- product complex of the gas-phase reaction Hf(CH3)2Cp2 + SiH(NH2)3 → HfH(CH3)Cp2 + Si(CH3)(NH2)3, singlet; second reactant: a molecular model of a hydride on nitride; surface modeled: silicon nitride: ωB97X-D3(BJ) entropy relative to the separated reactants at 298 K and 1 bar -203.3 J/(mol K), d(Hf–N) of the additional bond between the reactants 2.45 Å, Mayer bond index of the additional Hf–N bond joining the two reactants 0.39, sum of Hirshfeld charges on the atoms of the first reactant -0.06 e
- reactant complex of the gas-phase protolysis Cu(Me-amd) + N2H4 → Cu(NH2NH) + HMe-amd, singlet; HMe-amd: N,N'-dimethylacetamidine, Me-amd: N,N'-dimethylacetamidinate: ωB97X-D3(BJ) entropy relative to the separated reactants at 298 K and 1 bar -166.5 J/(mol K), sum of Hirshfeld charges on the atoms of the first reactant -0.13 e
- reactant complex of the gas-phase reaction Ru(dmbd)(CO)2 + Si(OH)(NH2)3 → RuH(OSi(NH2)3)(dmbd)(CO)2, singlet; second reactant: a molecular model of a silanol on nitride; surface modeled: silicon nitride; dmbd: 2,3-dimethylbutadiene: ωB97X-D3(BJ) entropy relative to the separated reactants at 298 K and 1 bar -209.3 J/(mol K), d(Ru–N) of the additional bond between the reactants 2.25 Å, Mayer bond index of the additional Ru–N bond joining the two reactants 0.39, sum of Hirshfeld charges on the atoms of the first reactant -0.12 e
- reactant complex of the gas-phase protolysis Co(tmeda)Cl2 + N2H4 → Co(NH2NH)(tmeda)Cl + HCl, quartet; tmeda: tetramethylethylenediamine: ωB97X-D3(BJ) entropy relative to the separated reactants at 298 K and 1 bar -171.7 J/(mol K), sum of Hirshfeld charges on the atoms of the first reactant -0.16 e, net spin population on the first reactant fragment 2.94
- entrance-channel complex of the gas-phase RhCl3 + AlI3 → RhCl2I + AlClI2 exchange reaction, multiplicity = 1: ωB97X-D3(BJ) (remark: a ground state's spin is unsure) entropy relative to the separated reactants at 298 K and 1 bar -162.0 J/(mol K)
- the reactant complex of the gas-phase ligand exchange NbF5 + Al(C2H5)3 → Nb(C2H5)F4 + Al(C2H5)2F, singlet: ωB97X-D3(BJ) entropy relative to the separated reactants at 298 K and 1 bar -177.6 J/(mol K), d(Nb–C) of the additional bond between the reactants 3.05 Å, Mayer bond index of the additional Nb–C bond joining the two reactants 0.20, d(Nb–H) of the additional bond between the reactants 2.26 Å, Mayer bond index of the additional Nb–H bond joining the two reactants 0.15, sum of Hirshfeld charges on the atoms of the first reactant 0.14 e
- intermediate in the gas-phase ligand-exchange reaction RhCl(CO)2 + Al(C2H5)3 → Rh(C2H5)(CO)2 + Al(C2H5)2Cl, singlet, with both the reactant and the product bonds: ωB97X-D3(BJ) entropy relative to the separated reactants at 298 K and 1 bar -204.7 J/(mol K), d(Rh–Al) of the additional bond between the reactants 2.65 Å, Mayer bond index of the additional Rh–Al bond joining the two reactants 0.21, sum of Hirshfeld charges on the atoms of the first reactant 0.08 e